compound, symmetry, theory, lowest Γ-point phonon frequency excluding acoustic modes (imaginary reported as negative) [cm-1], average ε∞, isotropically averaged refractive index n(λ → ∞)
Ga3GeCN3, Pm, GGA-PBEsol, 137.3, 6.404, 2.531